CrTa gate on a-ZrO$_2$ | r2SCAN with HSE06 band edges (remark: a learned potential made the glass; doubtful) | p-type SBH: 3.938 eV
crystalline WAlN$_2$ gate on a-HfO$_2$, interfacial oxygen 4.5 nm⁻² | r2SCAN meta-GGA (remark: a learned potential made the glass) | work function of the metal surface exposed by separating the interface: 5.776 eV
Zn0.25Cd0.75S/Ge on Ge(110) | HSE06 + SOC | VBO (Zn$_{0.25}$Cd$_{0.75}$S relative to Ge): -1.897 eV | calculated band gap of Zn$_{0.25}$Cd$_{0.75}$S: 2.289 eV | calculated band gap of Ge: 0.716 eV
Ir(111)/Zr-ended SrZrO$_3$(010) interface | r2SCAN+rVV10 | interface distance d$_{int}$: 2.15 angstrom